Simulation summary

Task: estimate the r2SCAN result for ordered Cs0.5Rb0.5TcF6 in No. 166.
Answer: excess enthalpy over a mechanical mixture of R-3m CsTcF6 and R-3m RbTcF6 1.506 meV atom⁻¹